{"formula": "PrScS3", "sg": "Pnma", "xc": "DFT (r2SCAN)", "ΔHf [eV per atom]": -2.32}
{"formula": "BaCs₂HgSb₂", "sg": "Pmc2₁", "xc": "r2SCAN+rVV10", "ΔHf [eV per atom]": -0.75}
{"formula": "Hg₂I₆KLi", "sg": "R3̄", "xc": "r2SCAN+rVV10", "ΔHf [eV per atom]": -0.77}
{"formula": "CsRaSe₄V", "sg": "P2₁/m", "xc": "r2SCAN+rVV10", "ΔHf [eV per atom]": -1.47}
{"formula": "C₂₂H₁₄Br₂O₂", "sg": "P1̄", "xc": "r2SCAN+rVV10", "ΔHf [eV per atom]": -0.05}
{"formula": "C10H18CaCl2N2O4", "sg": "P21/c", "xc": "r2SCAN+rVV10", "ΔHf [eV per atom]": -0.61}
{"formula": "AsH₂Np₂S", "sg": "P3̄m1", "xc": "DFT (r2SCAN)", "ΔHf [eV per atom]": -1.25}
{"formula": "Co₅P₃Y", "sg": "Pnma", "xc": "DFT (r2SCAN)", "ΔHf [eV per atom]": -0.77}
{"formula": "CoGe₂Ho₂", "sg": "C2/m", "xc": "DFT (r2SCAN)", "ΔHf [eV per atom]": -0.79}
{"formula": "VRuRh4", "sg": "Cmmm", "xc": "DFT (r2SCAN)", "ΔHf [eV per atom]": -0.24}
{"formula": "CsPb₂Rb₃Zn₂", "sg": "Pm", "xc": "DFT (r2SCAN)", "ΔHf [eV per atom]": -0.21}
{"formula": "Ag₄Ga₄Zn₃", "sg": "Pmmm", "xc": "DFT (r2SCAN)", "ΔHf [eV per atom]": 0.04}
{"formula": "CaMn₂O₄", "sg": "I4₁/a", "xc": "r2SCAN+U", "ΔHf [eV per atom]": -2.40}
{"formula": "Ag₂Mg₃Sc₃", "sg": "Pmmm", "xc": "DFT (r2SCAN)", "ΔHf [eV per atom]": -0.12}
{"formula": "HfPt₆Zn", "sg": "P4/mmm", "xc": "DFT (r2SCAN)", "ΔHf [eV per atom]": -0.80}
{"formula": "Co₄InTi₃", "sg": "R3̄m", "xc": "DFT (r2SCAN)", "ΔHf [eV per atom]": -0.36}
{"formula": "Fe₃RhY₂", "sg": "P6₃/mmc", "xc": "DFT (r2SCAN)", "ΔHf [eV per atom]": -0.21}
{"formula": "BaFeLaNbO₆", "sg": "I4̄", "xc": "r2SCAN+U", "ΔHf [eV per atom]": -3.06}
{"formula": "CaO₁₃P₃V₃", "sg": "P2₁", "xc": "r2SCAN+U", "ΔHf [eV per atom]": -2.71}
{"formula": "FeC2O4·2H2O", "sg": "C2/c", "xc": "r2SCAN+U+rVV10", "ΔHf [eV per atom]": -1.24}
{"formula": "Cl₆IrMg", "sg": "C2", "xc": "r2SCAN+rVV10", "ΔHf [eV per atom]": -1.26}
{"formula": "Ir₃Si₂", "sg": "P3̄m1", "xc": "DFT (r2SCAN)", "ΔHf [eV per atom]": -0.68}
{"formula": "AuHf₆Sn₂", "sg": "P6̄2m", "xc": "DFT (r2SCAN)", "ΔHf [eV per atom]": -0.39}
{"formula": "GaMg₃Rh₂", "sg": "Fd3̄m", "xc": "DFT (r2SCAN)", "ΔHf [eV per atom]": -0.55}
{"formula": "CdMnIn4S8", "sg": "P-4", "xc": "r2SCAN+rVV10", "ΔHf [eV per atom]": -0.80}
{"formula": "Ga₂HfRh₅Y₂", "sg": "P4/mbm", "xc": "DFT (r2SCAN)", "ΔHf [eV per atom]": -0.92}
{"formula": "MgCu3Al2", "sg": "P4/mmm", "xc": "DFT (r2SCAN)", "ΔHf [eV per atom]": -0.18}
{"formula": "ZrCuZn", "sg": "P-62m", "xc": "DFT (r2SCAN)", "ΔHf [eV per atom]": -0.28}
{"formula": "ZrMo2B4", "sg": "Immm", "xc": "DFT (r2SCAN)", "ΔHf [eV per atom]": -0.68}
{"formula": "ScSe₂Y", "sg": "R3̄m", "xc": "DFT (r2SCAN)", "ΔHf [eV per atom]": -1.90}
{"formula": "Sb₃Sc₂Y", "sg": "I4/mmm", "xc": "r2SCAN+rVV10", "ΔHf [eV per atom]": -1.20}
{"formula": "OPoTh", "sg": "P4/nmm", "xc": "r2SCAN+rVV10", "ΔHf [eV per atom]": -2.75}